Simulation summary

* rhombohedral Ba4Sb2ICl (space group R-3m): an independent-particle absorption spectrum (r2SCAN+rVV10, shifted to HSE06's gap) photovoltaic efficiency limit for an absorber thickness of 100 nm 22.7 %, birefringence Δn at 589 nm 0.146, real refractive index (589 nm) 2.86, calculated energy of the absorption threshold above the fundamental gap 0.11 eV
* hexagonal Li2CrP2 (space group P63/mmc): r2SCAN ΔHf -0.45 eV atom⁻¹